Formula & Symmetry & Theory & Computed band gap [eV] \\
\hline
RhO(SO$_4$) & C2/c & HSE06 & 0.00 \\
CsCr(NH3)6(ClO4)2Cl2 & R-3 & HSE06 & 6.13 \\
CsKHgBr4 & P21/m & HSE06 & 3.47 \\
AgTi$_3$S$_6$ & P$\bar{3}$1c & HSE06 & 0.00 \\